Formula	Space group	System	Functional	Result
SrAl2B2Se7	#155	-	rSCAN	ΔEf -0.75 eV/atom
Sc3Ga2N5	C2/m	-2.25% biaxial strain in the (100) plane, other dimensions held	GGA-PBEsol	directional harmonic mean hole mass ⟨1/mh*⟩⁻¹ 0.453 m₀; ΔE vs. the undeformed cell 18.56 meV per atom; mean in-plane stress (negative in compression) -12.94 GPa